At the DFT (LDA) level, ordered Zn₀.₅Cd₀.₅S (P4̄m2) shows a calculated band gap of 1.17 eV.
At the DFT-PBEsol level, CuCdAlS₃ (Cm) (under biaxial strain of -1% in the (001) plane) shows a calculated band gap of 0.73 eV.
According to DFT-HSE06, NbVN₂ (Imm2) (uniaxially strained by +2.4% along [001], zero transverse strain) has a calculated band gap of 0.00 eV.
At the HSE12s level, CdAlF₆ (R3̄m) (in the CdTlF₆ lattice) shows a calculated band gap of 0.00 eV.
According to WC+SOC, Zr₄HfRu (P4/mmm) has a calculated band gap of 0.00 eV.
At the DFT-r2SCAN level, ZrNbZn (I4mm) shows a calculated band gap of 0.00 eV.
According to DFT-HSE06, tripotassium antimonide (K₃Sb) (P6₃/mmc) has a calculated band gap of 0.99 eV. When K3Sb (P63/mmc) is measured, the band gap is 1.1 eV (hexagonal, n-type photocathode).
According to DFT-HSE06, SrMg₂PtSn (Fmm2) has a calculated band gap of 0.00 eV.
According to DFT-HSE06, A15 triniobium germanide (uniaxial strain ∥ [110]: -0.75%) has a calculated band gap of 0.00 eV. When unstrained Nb3Ge (A15, Pm-3n) is measured, the band gap is 0 eV (a metal, no gap).
According to HISS, Cl (Fmmm) (at 2 GPa) has a calculated band gap of 2.95 eV.
According to DFT-HSE06, Cs2TeO4 (I4/mmm) (on the lattice of Rb2TeO4) has a calculated band gap of 3.02 eV.
According to rSCAN, CdY₂Ag (P4/mmm) (under biaxial strain of -1.2% in the (001) plane) has a calculated band gap of 0.00 eV.